Calculated properties

formula; symmetry; case; theory; remark; result
monoclinic Ga₂O₃; -; Sr substitutional on Ga, net charge -1, at the Ga lattice position having 6 O atoms 1.94 to 2.07 Å away; r2SCAN meta-GGA; -; "Bader charge of Ga (mean over 2 atoms 3.3 Å from the defect's centre, the higher in value of 2 sorts there) 1.99 e; Bader charge of Ga (one atom 3.4 Å from the defect's centre) 1.91 e"
a-InGaZnO (In:Ga:Zn = 2:1:1); -; O atom (bonded to 3 In at 2.02 to 2.12 Å), pristine structure from quench run 6; r2SCAN meta-GGA; "such values missed their lab check; a learned potential made the glass"; "quadrupole coupling C_Q of ¹⁷O 3.06 MHz; field-gradient asymmetry η 0.56"
neutral Na atom interacting with a neutral Mg atom in vacuum; -; lowest electronic state found, head-on collision, vs. center-of-mass energy; scalar-relativistic LDA; not checked against measurements; "distance of closest approach (at 1000 eV) 0.3357 Å; distance of closest approach (at 3000 eV) 0.2034 Å"
formation of cyclo[C(CH₂CH₃)CH₂CH₂CH₂CH₂CH₂]* and H* from cyclo[CH(CH₂CH₃)CH₂CH₂CH₂CH₂CH₂]* on the Mo(110) facet; -; -; harmonic transition-state theory on r²SCAN+rVV10//rev-vdW-DF2; the same calculation in rev-vdW-DF2 missed its lab check on barriers; "log10 of the forward rate constant in s⁻¹ (200 °C) 3.3; log10 of the forward rate constant in s⁻¹ (300 °C) 4.8; log10 of the forward rate constant in s⁻¹ (400 °C) 5.9; log10 of the backward rate constant in s⁻¹ (300 °C, per site at unit coverages) 2.8; log10 of the reaction probability per collision from the gas (300 °C) -3.1"
Al(Me-amd)(C₂H₅)₂* → Al(C₂H₅)₂* + Me-amd* on Al/Sc-terminated Al₃Sc(111); -; Me-amd: N,N'-dimethylacetamidinate; rev-vdW-DF2; this method missed its lab check; "activation barrier from the adsorbed reactant 0.22 eV; energy of the transition state relative to the gas-phase reactant -1.22 eV"
InGaZnO4; P2/m; Si on Ga's site next to a vacancy of In, Ga and Zn ordered in rows, charge -1, spin 1/2, on the In site with 6 O at a mean 2.19 Å, about C1 symmetry, nucleus: In with 6 O at 2.09 to 2.25 Å, 2.24 Å from the atom with the most spin; HSE06 hybrid DFT; -; "quadrupole coupling eQVzz/h of ¹¹⁵In 164 MHz; field-gradient asymmetry η 0.57; net spin on the atom (in its Voronoi cell) -0.005 electrons; net s spin on the atom (in its PAW sphere) -0.003 electrons; net p spin on the atom (in its PAW sphere) -0.005 electrons"
cubic RhAl; Pm3̄m; randomly distributed Al_Rh substitutional defects, concentration 6% on the rhodium sublattice, 2.8 per 100 sites overall; DFT (PBEsol); -; "root-mean-square displacement of the atoms from their lattice sites 0.05 Å; largest principal strain against the perfect crystal at equal volume (in any cell, uncertain by up to 2 points) 0.2 %"
monolayer WS₂ on monolayer MoS₂ at 0° twist with AbA BcB stacking; -; stacking listed bottom to top, anions in uppercase, strained to a common in-plane lattice constant, symmetric dual-gate doping, electronic temperature 300 K, fixed atomic positions; DFT-LDA; "not checked against measurements; rough if the carriers fill a light pocket"; "Fermi level minus the valence band maximum with 3×10¹³ holes per cm² -73 meV; Fermi level minus the valence band maximum with 1×10¹³ holes per cm² -11 meV; Fermi level minus the valence band maximum with 0.3×10¹³ holes per cm² 30 meV; Fermi level minus the conduction band minimum with 0.3×10¹³ electrons per cm² -80 meV; Fermi level minus the conduction band minimum with 1×10¹³ electrons per cm² -48 meV; Fermi level minus the conduction band minimum with 3×10¹³ electrons per cm² -12 meV"
methylated amorphous SiO2 (a model of SiOCH), with 2.8 Si-CH3 and 1.4 OH per nm²; -; "reaction O-H* + HfCl4 → O-HfCl3* + HCl at a full inhibitor layer of acetic acid (bound by AcOH + OH* → C2H3O2* + H2O; 0.7 per nm²), 1.45 nm² cell, gas at 10 Pa"; transition-state theory on HSE06-D3(BJ)//r²SCAN+rVV10; "not checked against measurements; one patch of a glass that a learned potential made; the slab may have a lower form; with estimated vibrations"; "log10 of the net rate per site in s⁻¹, ignoring competing reactions (150 °C) -2.3; log10 of the net rate per site in s⁻¹, ignoring competing reactions (250 °C) -1.3; log10 of the net rate per site in s⁻¹, ignoring competing reactions (350 °C) -1.1"
Cl_O defect in a-In-Ga-Zn-O with a cation ratio of In:Ga:Zn = 1:1:2; -; mean over sites, Fermi level at the conduction band minimum, against ½Cl₂ and ½O₂; DD-PBE0; "a learned potential made the glass; not checked against measurements; some of its traps are shallow in r2SCAN, and may ionise in a larger cell"; formation energy (charge -1) 2.84 eV
TaRuSi; Ima2; r2SCAN structure, axes c < a < b; LAK; -; "ballistic conductance per area (across the (001) plane) 0.164 ×10¹⁵ S/m²; ballistic conductance per area (across the (100) plane) 0.446 ×10¹⁵ S/m²; ballistic conductance per area (across the (010) plane) 0.177 ×10¹⁵ S/m²; ballistic conductance per area (across the (110) plane) 0.390 ×10¹⁵ S/m²; ballistic conductance per area (across the (101) plane) 0.323 ×10¹⁵ S/m²; ballistic conductance per area (across the (011) plane) 0.177 ×10¹⁵ S/m²"
a-InGaZnO (In:Ga:Zn = 5:1:3); -; "O atom (bonded to 4 In; 3.82 Å from the defect) at an O vacancy holding one H (charge -1; as H on metal; the missing O was bonded to 1 Ga and 2 Zn; nearest metals Zn at 2.0 Å, Zn at 2.0 Å, Ga at 2.1 Å, In at 2.6 Å and Ga at 3.3 Å)"; LAK on r²SCAN geometries; "such values missed their lab check; a learned potential made the glass; metals trap two of the electrons, and in HSE06 such forms are almost never as stable as charge +1"; quadrupole coupling C_Q of ¹⁷O 0.96 MHz
formation of cyclo[C(CHCH₂)CHCHCHCH]* and H* from cyclo[C(CHCH₃)CHCHCHCH]* on the Rh(111) facet; -; -; harmonic transition-state theory on r²SCAN+rVV10//rev-vdW-DF2; "the same calculation in rev-vdW-DF2 missed its lab check on barriers; the slab's lower magnetic state isn't used"; "log10 of the forward rate constant in s⁻¹ (200 °C) 7.7; log10 of the forward rate constant in s⁻¹ (300 °C) 8.6; log10 of the forward rate constant in s⁻¹ (400 °C) 9.2; log10 of the backward rate constant in s⁻¹ (300 °C, per site at unit coverages) 5.9; log10 of the reaction probability per collision from the gas (300 °C) 0.0"
O-site N in amorphous In-Zn mixed oxide ([In]:[Zn] = 1:3); -; on a fourfold-coordinated O site with Zn (1.95, 1.99, 2.04 Å) and In (2.08 Å) neighbors in the pristine host; r2SCAN meta-GGA; "a learned potential made the glass; not checked against measurements, and a related check on crystals missed; the RPA puts such levels lower in energy; one site in one model; may include the glass's own relaxation"; transition level below conduction band (+1/-1) 0.36 eV
uncovered (0001) face of ruthenium; -; loss peak (mostly the umbrella of CH3 bonded to N) in the infrared difference spectrum (after less before, reacting groups only, field normal to the surface, 20 cm-1 line width) of the step NMe2* + H* → HNMe2 (earlier: HNMe2 dissociates at a bond to H), 1.0 nm² supercell; r²SCAN+rVV10; "not checked against measurements; the product may have lower forms"; infrared intensity lost (per cell, as that of one line of the same height) 1.1 km/mol
monoclinic GaAl₇N₈; Cm; Co substitutional on Al, chemically ordered alloy, 2a site, 4 N neighbors, mean bond length 1.90 Å; HSE06 hybrid DFT; "less sure for a partly filled d or f shell; the host's gap may be too narrow; this method missed its lab check"; "transition level above valence band (+1/0) 0.46 eV; transition level below conduction band (+1/0) 4.77 eV; transition level above valence band (0/-1) 2.00 eV; transition level below conduction band (0/-1) 3.23 eV"
bare Si(001)-2×1 surface; -; reaction GeH4(g) → GeH3* + H* (dissociative adsorption) at facing atoms of two dimer rows (bare Si and bare Si), surface cell area 2.36 nm²; rev-vdW-DF2//r²SCAN+rVV10; "r2SCAN+rVV10 missed its lab check on barriers; a state with two lone dangling bonds may have a lower, spin-polarized form"; "activation barrier (from the adsorbed state) 0.02 eV; transition-state energy (relative to the separated reactants) -0.40 eV; reverse barrier 1.35 eV; overall barrier (largest rise from any state to a later one) 0.02 eV"
rock-salt TiN; Fm3̄m; vanadium substitutional on Ti; DFT (PBEsol); not checked against measurements; "relaxation volume -1.7 Å³; local moment on the solute 0.0 μB; change in the total moment from the defect 0.0 μB; slope of the formation energy with tensile biaxial strain in the (001) plane 51 meV/%; slope of the formation energy with tensile strain under uniaxial stress along [100] 21 meV/%"
the aqueous cleavage of the Si-Si bond of SiH2(OH)-Si(GeH3)3 (a cluster model of SiGe) by F⁻; -; 3 further explicit waters, etchant at 1 mol/L, associative path; PBE0-D3(BJ)/SMD//B3LYP-D4; this method missed its lab check; "Gibbs energy of the reactant complex relative to the separated reactants (25 °C) 23.5 kJ/mol; Gibbs energy of the first transition state relative to the separated reactants (Si-F forms, 25 °C) 46.0 kJ/mol; Gibbs energy of the first intermediate relative to the separated reactants (adduct, 25 °C) 36.9 kJ/mol; Gibbs energy of the second intermediate relative to the separated reactants (with the bond broken and a new group on the center, 25 °C) 24.3 kJ/mol; Gibbs energy of the third transition state relative to the separated reactants (H transfer, 25 °C) 32.6 kJ/mol; Gibbs energy of the product complex relative to the separated reactants (25 °C) -30.1 kJ/mol"
amorphous Si₃N₄ surface with 4.3 NH₂ nm⁻² and 4.3 NH nm⁻²; -; "reaction N-[C4H8O]* + Hf(NMe2)4 → N-Hf(NMe2)3* + [C4H8O]NMe2* (Hf(NMe2)4 = tetrakis(dimethylamido)hafnium) at a full inhibitor layer of butanal (bound by butanal → C4H8O*; 0.9 per nm²), 1.16 nm² surface unit cell, gas-phase pressure of 10 Pa"; transition-state theory on HSE06-D3(BJ)//r²SCAN+rVV10; "not checked against measurements; its edge-sharing tetrahedra may be unusually reactive; one patch of a glass that a learned potential made; the product can fall back, so it assumes a further step that takes 1 s; the slab has a lower form; with estimated vibrations"; "log10 of the net rate per site in s⁻¹, ignoring competing reactions (150 °C) -25.1; log10 of the net rate per site in s⁻¹, ignoring competing reactions (250 °C) -21.7; log10 of the net rate per site in s⁻¹, ignoring competing reactions (350 °C) -19.4"
Ru(CH2C(CH)CH2) adsorbed on Al-terminated RuAl(100) precovered with 1.9 tmm per nm²; -; 1.07 nm² cell, tmm: trimethylenemethane; RPBE//rev-vdW-DF2; the same calculation in rev-vdW-DF2 missed its lab check on clean surfaces; "formation energy (against Ru(s), CH4(g) and H2(g)) 6.01 eV; change in adsorption energy from the clean surface (positive if weaker) 0.23 eV"
dissociative attachment of a free electron to MoF₄(NH₂) (gas phase, products MoF₃(NH₂)⁻ and F); -; -; r²SCAN-D4//ωB97X-D3(BJ); not checked against measurements; thermochemical threshold energy at 0 K 3.50 eV
hydroxylated monoclinic ZrO₂(1̄11) surface (4.5 bridging OH/nm²); -; "surface O atom (bonded to H and Zr, and to Ru of the adsorbate; 0.4 Å above the adsorbate-free surface's top heavy atom) beside intact adsorbed RuO4, surface coverage 0.75 nm⁻²"; PBEsol ΔSCF on r²SCAN+rVV10 geometries; "its lab check passed, but had no case like this; a bond of the surface opens"; "core-level O 1s binding energy (from the vacuum level of the adsorbate-free surface, calibrated to one measured line) 536.20 eV; core-level O 1s binding-energy shift (relative to the substrate's own line) 1.37 eV"
o-HfO₂; Pca2₁; Cd substitutional on Hf; r2SCAN meta-GGA; this charge state isn't settled; Bader charge of the Cd atom (defect charge +1) 1.40 e